Simulation summary

Crystal; Case; Theory; Remark; Gallium-69 contact hyperfine constant [MHz]; Ga-69 dipolar hyperfine constant A_dip (A∥ = A_iso + 2A_dip) [MHz]
gallium nitride (GaN); Cd-on-Ga substitution paired with a N vacancy, charge +1, spin 1/2, about Cs symmetry, nucleus: Ga with 4 N at 1.89 to 1.96 Å, 3.18 Å from the atom with the most spin; hybrid DFT (HSE06); "this charge is never the stable one; rough, as it's sensitive to the k-mesh; the isotropic part lacks core polarization"; 19.9; 0.80
β-Ga2O3; Hg-on-Ga substitution, charge +1, spin 1, on the Ga site with 6 O at a mean 2.00 Å, about Cs symmetry, nucleus: Ga with 4 O at 1.82 to 1.86 Å, 3.39 Å from the atom with the most spin, mean of 2 alike; DD-PBE0 on HSE06 geometries; the isotropic part lacks core polarization; -19.4; 0.95